Calculated properties

When In2Te5 (space group I4/m) is calculated with PW91, the calculated E<sub>g</sub> (direct) is 0.902 eV.

When Cd<sub>4</sub>STe<sub>3</sub> (space group Pmm2, orthorhombic) is calculated with PBEsol+D3, the lowest q = 0 optical phonon frequency ν<sub>opt</sub> (minus sign if imaginary) is 23.48 cm^-1.